Simulation summary

* pseudomorphic Mo/Pd(100), 2 monolayers: r2SCAN+rVV10 (remark: the slab's magnetism may be an artefact) work function 4.61 eV, shortest distance from the first layer to substrate Pd 2.67 Å, Bader charge per atom of the first layer 0.47 e, magnitude of the top layer's Hirshfeld spin moment per atom 0.00 μB, top layer's d-band centre relative to the Fermi level -0.16 eV
* an adlayer of RuCp on Ru(10-15), 1.69 nm² cell: rev-vdW-DF2 work function (4.1 per nm²) 3.65 eV, mean Bader charge per adsorbate (4.1 per nm²) -0.11 e
* an adlayer of atomic O on Rh(111), 1.01 nm² cell: rev-vdW-DF2 work function (13.9 per nm²) 6.72 eV, mean Bader charge per adsorbate (13.9 per nm²) -0.66 e, work function (15.9 per nm²) 6.72 eV, mean Bader charge per adsorbate (15.9 per nm²) -0.65 e
* an adlayer of cod on Pt(111), 1.69 nm² cell, cod: 1,5-cyclooctadiene: rev-vdW-DF2 (remark: lies above a mixture of thinner and denser layers in rev-vdW-DF2) work function (2.4 per nm²) 4.41 eV, mean Bader charge per adsorbate (2.4 per nm²) 0.02 e
* NbAs in I4_1md, free-standing wire, 1.29 nm across and running along [110],, 36 atoms/cell, cell formula Nb18As18: r2SCAN (remark: this method missed its lab check on elements' work functions; partly reconstructed from the ideal cut) work function 4.48 eV
* pseudomorphic Mg on clean MgO(100), 2 monolayers: r2SCAN+rVV10 work function 3.50 eV, shortest distance from the first layer to substrate O 2.30 Å, magnitude of the top layer's Hirshfeld spin moment per atom 0.00 μB
* RhAl in Pm-3m, free-standing 1.33 nm diameter [111] nanowire, 54 atoms per repeat, as Al27Rh27: r2SCAN (remark: this method missed its lab check on elements' work functions) work function 4.64 eV
* an adlayer of atomic H on Si-terminated PtSi(011) (axes b < a < c), 1.58 nm² cell: rev-vdW-DF2 work function (7.6 per nm²) 4.91 eV, mean Bader charge per adsorbate (7.6 per nm²) -0.44 e, work function (10.1 per nm²) 4.90 eV, mean Bader charge per adsorbate (10.1 per nm²) -0.35 e, work function (12.7 per nm²) 4.80 eV, mean Bader charge per adsorbate (12.7 per nm²) -0.29 e
* Al-terminated θ-CuAl2(001) with an adlayer of Si atoms, surface cell area 1.46 nm²: rev-vdW-DF2 work function (8.2 per nm²) 4.70 eV, work function (13.7 per nm²) 4.66 eV, mean Bader charge per adsorbate (13.7 per nm²) -0.40 e, work function (19.2 per nm²) 4.43 eV
* Ir(111), with a quarter layer of O in fcc hollows (2×2), after adsorbing 11.8 Cl per nm², 1.02 nm² surface cell: rev-vdW-DF2//r2SCAN+rVV10 (remark: a rebuilt layer, which a real surface needn't reach; r2SCAN+rVV10 missed its lab check on level shifts; r2SCAN+rVV10's magnetism here may be an artefact) work function 6.87 eV, change in work function from the unmodified surface 1.02 eV
* single Li atom on freestanding pristine monolayer 1H-NbS2, as-landed position, N_sheet = 48 with PBC: rev-vdW-DF2 work function (on the atom's side) 5.56 eV
* CH3CH(CH2)CH3 adlayer on the Al-terminated γ-TiAl(110) surface, surface cell area 1.37 nm²: rev-vdW-DF2 work function (0.7 per nm²) 4.35 eV, mean Bader charge per adsorbate (0.7 per nm²) -0.74 e
* pseudomorphic Fe/Pt(110), 2 monolayers: r2SCAN+rVV10 (remark: the slab's magnetism may be an artefact) work function 3.93 eV, shortest distance from the first layer to substrate Pt 2.67 Å, Bader charge per atom of the first layer 0.44 e, magnitude of the top layer's Hirshfeld spin moment per atom 3.38 μB, top layer's d-band centre relative to the Fermi level -1.77 eV
* pseudomorphic V/Ta(110), 1-monolayer film: r2SCAN+rVV10 work function 3.59 eV, shortest distance from the first layer to substrate Ta 2.62 Å, Bader charge per atom of the first layer 0.12 e, magnitude of the top layer's Hirshfeld spin moment per atom 2.29 μB, top layer's d-band centre relative to the Fermi level 0.69 eV
* SiH3-covered Si-terminated IrSi(011) (cell axes b < a < c), surface cell area 1.57 nm²: rev-vdW-DF2 (remark: at best metastable in rev-vdW-DF2; lies above a mixture of thinner and denser layers in rev-vdW-DF2) work function (8.3 per nm²) 4.78 eV, mean Bader charge per adsorbate (8.3 per nm²) 0.24 e
* an adlayer of NO on Si-terminated tetragonal MoSi2(112), 1.24 nm² cell: rev-vdW-DF2 (remark: the surface itself rearranges) work function (3.2 per nm²) 5.57 eV, mean Bader charge per adsorbate (3.2 per nm²) -2.16 e, work function (4.8 per nm²) 5.91 eV, mean Bader charge per adsorbate (4.8 per nm²) -2.21 e, work function (9.7 per nm²) 5.95 eV, mean Bader charge per adsorbate (9.7 per nm²) -2.19 e